Computed values

β-SiC, (110) facet, 7.7 Å film, hydrogen-capped by LDA → EA 3.31 eV